First-principles data

Calculations on Au1 Cl4 Ga1 (I4̄, #82) with PBEsol+U (remark: doubtful) yield a hole mass (harmonic mean over directions) of 4.561 m_e.
Calculations on Mn2IrRh2PtAl2 (P-4m2) (P-4m2 order with 100% unlike pairs) with r2SCAN meta-GGA yield a net moment of 1.15 μB/atom.